Computed values

With r2SCAN + spin-orbit coupling, we obtain for Rh in Fm-3m (r2SCAN structure) a product ρλ of resistivity and mean free path (constant mean free path) of 3.31 ×10⁻¹⁶ Ω m².

Calculations on Ba1 Pt1 Sb1 in P-6m2 (relaxed using the r2SCAN functional) with r2SCAN + spin-orbit coupling (remark: without dispersion, so weakly bound layers or chains may lie too far apart) yield a product ρλ of resistivity and mean free path (constant mean free path, along a) of 13.1 ×10⁻¹⁶ Ω m², a product ρλ of resistivity and mean free path (constant mean free path, along c) of 65.6 ×10⁻¹⁶ Ω m² and a product ρλ of resistivity and mean free path (constant mean free path, from the conductivity's mean over directions) of 17.9 ×10⁻¹⁶ Ω m².

With r²SCAN, we obtain for MgRh6As4 in P-6m2 (r2SCAN structure) a product ρλ of resistivity and mean free path (constant mean free path, along a) of 22.7 ×10⁻¹⁶ Ω m², a product ρλ of resistivity and mean free path (constant mean free path, along c) of 21.5 ×10⁻¹⁶ Ω m² and a product ρλ of resistivity and mean free path (constant mean free path, from the conductivity's mean over directions) of 22.3 ×10⁻¹⁶ Ω m².

With LAK, we obtain for PdTeI in P42/mmc (r2SCAN structure) (remark: without dispersion, so weakly bound layers or chains may lie too far apart) a product ρλ of resistivity and mean free path (constant mean free path, along a) of 222 ×10⁻¹⁶ Ω m², a product ρλ of resistivity and mean free path (constant mean free path, along c) of 10.2 ×10⁻¹⁶ Ω m² and a product ρλ of resistivity and mean free path (constant mean free path, from the conductivity's mean over directions) of 28.0 ×10⁻¹⁶ Ω m².

Calculations on B12 Y1 in Fm-3m (relaxed using the r2SCAN functional) with r2SCAN + spin-orbit coupling yield a product ρλ of resistivity and mean free path (constant mean free path) of 18.6 ×10⁻¹⁶ Ω m².

With PBEsol, we obtain for As1 Pt1 Y1 in P6_3/mmc (relaxed using the r2SCAN functional) a product ρλ of resistivity and mean free path (constant mean free path, along a) of 41.4 ×10⁻¹⁶ Ω m², a product ρλ of resistivity and mean free path (constant mean free path, along c) of 18.6 ×10⁻¹⁶ Ω m² and a product ρλ of resistivity and mean free path (constant mean free path, from the conductivity's mean over directions) of 29.4 ×10⁻¹⁶ Ω m².

Calculations on La1 Ni1 Sb1 in P6_3/mmc (relaxed using the r2SCAN functional) with PBEsol yield a product ρλ of resistivity and mean free path (constant mean free path, along a) of 29.7 ×10⁻¹⁶ Ω m², a product ρλ of resistivity and mean free path (constant mean free path, along c) of 73.3 ×10⁻¹⁶ Ω m² and a product ρλ of resistivity and mean free path (constant mean free path, from the conductivity's mean over directions) of 37.0 ×10⁻¹⁶ Ω m².

With r2SCAN + spin-orbit coupling, we obtain for Ag1 P1 Pd5 in P4/mmm (remark: not checked against measurements) a product ρλ of resistivity and mean free path (constant mean free path, along a) of 13.3 ×10⁻¹⁶ Ω m², a product ρλ of resistivity and mean free path (constant mean free path, along c) of 13.1 ×10⁻¹⁶ Ω m² and a product ρλ of resistivity and mean free path (constant mean free path, averaged over directions) of 13.2 ×10⁻¹⁶ Ω m².

With PBEsol, we obtain for LaNi4Si in Cmmm (r2SCAN structure, axes c < a < b) a product ρλ of resistivity and mean free path (constant mean free path, along a) of 16.4 ×10⁻¹⁶ Ω m², a product ρλ of resistivity and mean free path (constant mean free path, along b) of 9.52 ×10⁻¹⁶ Ω m², a product ρλ of resistivity and mean free path (constant mean free path, along c) of 11.6 ×10⁻¹⁶ Ω m² and a product ρλ of resistivity and mean free path (constant mean free path, from the conductivity's mean over directions) of 11.9 ×10⁻¹⁶ Ω m².

Calculations on B2 Ba1 Rh2 in I4/mmm (relaxed using the r2SCAN functional) with HSE06 yield a product ρλ of resistivity and mean free path (constant mean free path, along a) of 28.0 ×10⁻¹⁶ Ω m², a product ρλ of resistivity and mean free path (constant mean free path, along c) of 55.9 ×10⁻¹⁶ Ω m² and a product ρλ of resistivity and mean free path (constant mean free path, from the conductivity's mean over directions) of 33.6 ×10⁻¹⁶ Ω m².

With HSE06, we obtain for D022 HfGa3 (remark: not checked against measurements) a product ρλ of resistivity and mean free path (constant mean free path, along a) of 14.5 ×10⁻¹⁶ Ω m², a product ρλ of resistivity and mean free path (constant mean free path, along c) of 16.6 ×10⁻¹⁶ Ω m² and a product ρλ of resistivity and mean free path (constant mean free path, averaged over directions) of 15.2 ×10⁻¹⁶ Ω m².

Calculations on C14 YOs2 (relaxed using the r2SCAN functional) with r²SCAN yield a product ρλ of resistivity and mean free path (constant mean free path, along a) of 12.7 ×10⁻¹⁶ Ω m², a product ρλ of resistivity and mean free path (constant mean free path, along c) of 7.78 ×10⁻¹⁶ Ω m² and a product ρλ of resistivity and mean free path (constant mean free path, from the conductivity's mean over directions) of 10.5 ×10⁻¹⁶ Ω m².

With TASK, we obtain for hcp Mg in P63/mmc (remark: not checked against measurements) a product ρλ of resistivity and mean free path (constant mean free path, along a) of 16.4 ×10⁻¹⁶ Ω m², a product ρλ of resistivity and mean free path (constant mean free path, along c) of 12.9 ×10⁻¹⁶ Ω m² and a product ρλ of resistivity and mean free path (constant mean free path, averaged over directions) of 15.0 ×10⁻¹⁶ Ω m².

Calculations on ZrMoSi in Pnma (r2SCAN structure, axes b < a < c) with r²SCAN yield a product ρλ of resistivity and mean free path (constant mean free path, along a) of 17.8 ×10⁻¹⁶ Ω m², a product ρλ of resistivity and mean free path (constant mean free path, along b) of 27.6 ×10⁻¹⁶ Ω m², a product ρλ of resistivity and mean free path (constant mean free path, along c) of 21.3 ×10⁻¹⁶ Ω m² and a product ρλ of resistivity and mean free path (constant mean free path, from the conductivity's mean over directions) of 21.5 ×10⁻¹⁶ Ω m².

With r2SCAN + spin-orbit coupling, we obtain for Li7Sn2 in Cmmm (r2SCAN structure, axes c < a < b) a product ρλ of resistivity and mean free path (constant mean free path, along a) of 54.2 ×10⁻¹⁶ Ω m², a product ρλ of resistivity and mean free path (constant mean free path, along b) of 130 ×10⁻¹⁶ Ω m², a product ρλ of resistivity and mean free path (constant mean free path, along c) of 28.4 ×10⁻¹⁶ Ω m² and a product ρλ of resistivity and mean free path (constant mean free path, from the conductivity's mean over directions) of 48.9 ×10⁻¹⁶ Ω m².

Calculations on NaPb3 in Pm-3m (r2SCAN structure) with PBEsol yield a product ρλ of resistivity and mean free path (constant mean free path) of 10.2 ×10⁻¹⁶ Ω m².

Calculations on tr6-CaSi2 with PBEsol (remark: not checked against measurements) yield a product ρλ of resistivity and mean free path (constant mean free path, along a) of 30.2 ×10⁻¹⁶ Ω m², a product ρλ of resistivity and mean free path (constant mean free path, along c) of 63.8 ×10⁻¹⁶ Ω m² and a product ρλ of resistivity and mean free path (constant mean free path, averaged over directions) of 36.6 ×10⁻¹⁶ Ω m².

Calculations on Ag1 Hf2 in I4/mmm (relaxed using the r2SCAN functional) with LAK yield a product ρλ of resistivity and mean free path (constant mean free path, along a) of 19.0 ×10⁻¹⁶ Ω m², a product ρλ of resistivity and mean free path (constant mean free path, along c) of 30.3 ×10⁻¹⁶ Ω m² and a product ρλ of resistivity and mean free path (constant mean free path, from the conductivity's mean over directions) of 21.7 ×10⁻¹⁶ Ω m².

With HSE06, we obtain for B1 Ir1 Li1 in Fddd (r2SCAN-relaxed structure, a < b < c) a product ρλ of resistivity and mean free path (constant mean free path, along a) of 63.7 ×10⁻¹⁶ Ω m², a product ρλ of resistivity and mean free path (constant mean free path, along b) of 48.9 ×10⁻¹⁶ Ω m², a product ρλ of resistivity and mean free path (constant mean free path, along c) of 97.3 ×10⁻¹⁶ Ω m² and a product ρλ of resistivity and mean free path (constant mean free path, from the conductivity's mean over directions) of 64.6 ×10⁻¹⁶ Ω m².

With r²SCAN, we obtain for Heusler Ni2HfAl in Fm-3m (r2SCAN structure) a product ρλ of resistivity and mean free path (constant mean free path) of 9.47 ×10⁻¹⁶ Ω m².

Calculations on Cu4 K1 S3 in P4/mmm (relaxed using the r2SCAN functional) with r²SCAN yield a product ρλ of resistivity and mean free path (constant mean free path, along a) of 21.6 ×10⁻¹⁶ Ω m², a product ρλ of resistivity and mean free path (constant mean free path, along c) of 108 ×10⁻¹⁶ Ω m² and a product ρλ of resistivity and mean free path (constant mean free path, from the conductivity's mean over directions) of 29.5 ×10⁻¹⁶ Ω m².

Calculations on B11 TiAu in P4/nmm (r2SCAN structure) with HSE06 yield a product ρλ of resistivity and mean free path (constant mean free path, along a) of 11.0 ×10⁻¹⁶ Ω m², a product ρλ of resistivity and mean free path (constant mean free path, along c) of 29.3 ×10⁻¹⁶ Ω m² and a product ρλ of resistivity and mean free path (constant mean free path, from the conductivity's mean over directions) of 13.9 ×10⁻¹⁶ Ω m².

Calculations on MgCu2-type ZrW2 (relaxed using the r2SCAN functional) with r²SCAN yield a product ρλ of resistivity and mean free path (constant mean free path) of 15.8 ×10⁻¹⁶ Ω m².

Calculations on La3Ni2B2N3 in I4/mmm (r2SCAN structure) with LAK yield a product ρλ of resistivity and mean free path (constant mean free path, along a) of 11.5 ×10⁻¹⁶ Ω m², a product ρλ of resistivity and mean free path (constant mean free path, along c) of 36.8 ×10⁻¹⁶ Ω m² and a product ρλ of resistivity and mean free path (constant mean free path, from the conductivity's mean over directions) of 15.0 ×10⁻¹⁶ Ω m².